Calculated properties

AuSi2 [I4/mmm]
functional: TM
remark: doubtful: it includes the strain energy of another functional's geometry
formation energy from the elements: 0.41 eV/atom

Sr6N2BiAs [No. 225]
functional: PET-OMAD-S+D3(BJ) (machine-learned potential)
formation energy from the elements: -1.05 eV/atom

LiMgPtPb [No. 216]
functional: vdW-DF3-opt1
formation energy from the elements: -0.50 eV/atom

ScGeSbSe4 [R3m]
functional: PET-OMAD-S (machine-learned potential)
remark: doubtful: it includes the strain energy of another functional's geometry
formation energy from the elements: -0.73 eV/atom

SrAg2SeTe [No. 156]
functional: r2SCAN-L
remark: doubtful: it includes the strain energy of another functional's geometry
formation energy from the elements: -0.89 eV/atom

Ta5Ag3 [Cmm2]
functional: rMS-RPBEl
remark: doubtful: it includes the strain energy of another functional's geometry
formation energy from the elements: 0.15 eV/atom

Hf2RhCu3 [No. 99]
functional: PET-MAD-S 1.6 (machine-learned potential)
formation energy from the elements: -0.35 eV/atom

Hf2Nb3Te4 [Cm]
functional: optPBE-vdW
remark: doubtful: it includes the strain energy of another functional's geometry
formation energy from the elements: -0.46 eV/atom

MnCoZrSi2 [No. 119]
functional: RPA@PBEsol
remark: doubtful: it includes the strain energy of another functional's geometry
formation energy from the elements: -0.59 eV/atom

Sn4SSe2Te [P4/mmm]
functional: r²SCAN
formation energy from the elements: -0.34 eV/atom

ScHf2NbO8 [No. 119]
functional: BLYP
remark: doubtful: it includes the strain energy of another functional's geometry
formation energy from the elements: -3.23 eV/atom

diarsenic tritelluride [No. 167]
functional: r2SCAN+rVV10
remark: doubtful: it includes the strain energy of another functional's geometry
formation energy from the elements: 0.15 eV/atom
lab value: As2Te3 (monoclinic, C2/m): formation enthalpy -37.7 kJ/mol (298.15 K)

Ga2BiSb [No. 25]
functional: r²SCAN
formation energy from the elements: -0.12 eV/atom

HgPbZn2S3Se [No. 8]
functional: PET-OMat-S (machine-learned potential)
formation energy from the elements: -0.48 eV/atom

Rh3Co4Pt [No. 25]
functional: GGA-PBEsol
formation energy from the elements: 0.04 eV/atom

CrNi7 [No. 225]
functional: BLYP
remark: doubtful: it includes the strain energy of another functional's geometry
formation energy from the elements: 0.08 eV/atom